First-principles data

With r²SCAN, we obtain for N substituting for Sn (N_{Sn}) (next to 2 Si and 2 Sn) in ordered Si0.5Sn0.5 (P1) (1 of 16 replaced) a substitution energy of 0.35 eV. With PET-OMat-S (machine-learned potential), we obtain for Zn substituting for In (Zn_{In}) (4-fold site) in In2Ga2N3As (R3m) (1 of 8 replaced) a substitution energy of -0.03 eV. With r²SCAN+SOC, we obtain for Hg substituting for Ga in LaPdGa (P-6m2) (1 in 12) (remark: doubtful: it includes the strain energy of another functional's geometry) a substitution energy of 0.26 eV. Calculations on Pb substituting for Si (Pb_{Si}) (6-fold site) in Sc2ZrNi4Si4 (Immm) (1 of 16 replaced) with PET-MAD-S 1.6 (machine-learned potential) yield a substitution energy of 2.47 eV. With OFR2, we obtain for La substituting for Ba (La_{Ba}) in Ba2Pd3Ga4Sn (C222) (1 of 6 replaced) (remark: doubtful: it includes the strain energy of another functional's geometry) a substitution energy of -0.70 eV. With r²SCAN, we obtain for K substituting for Sr (K_{Sr}) in Sr2SnO4 (P42/ncm) (1 of 8 replaced) a substitution energy of 4.90 eV. Calculations on Ga substituting for Zn (Ga_{Zn}) in La3ZnO6 (Cmc21) (1 of 4 replaced) with r²SCAN yield a substitution energy of -3.26 eV. Calculations on Sb substituting for Ni (Sb_{Ni}) in NiWO4 (P2/c) (1 of 4 replaced) with AM05 (remark: not the ground state; doubtful: it includes the strain energy of another functional's geometry) yield a substitution energy of 0.24 eV. With HSE, we obtain for Ga substituting for Al (Ga_{Al}) (site 1 of 2) in Co2NiCuAl4 (Amm2) (1 of 16 replaced) a substitution energy of 0.61 eV. Calculations on In substituting for Ga in Sr2RuGa6 (P-3) (1 in 18) with PET-OMat-S (machine-learned potential) yield a substitution energy of 0.28 eV. With r²SCAN, we obtain for As substituting for Si (As_{Si}) (site 2 of 2) in YSi3 (I4/mmm) (1 of 24 replaced) a substitution energy of -0.06 eV. With r²SCAN, we obtain for W substituting for Mo (W_{Mo}) in SrMo6Se8 (R-3) (1 of 12 replaced) a substitution energy of 0.52 eV.